With SevenNet-0 (machine-learned potential), we obtain for NiCoAl₂ intermetallic (space group P4/mmm) a lowest zone-centre optic mode frequency (negative when imaginary) of 145.9 1/cm. Calculations on WMo3 (space group P2/m) (+3% uniaxial strain along [100]) with SCAN yield an electronic density of states near the Fermi level (within about 0.2 eV) of 0.516 states/eV per atom and an average electron speed at the Fermi level of 7.704 10⁵ m/s.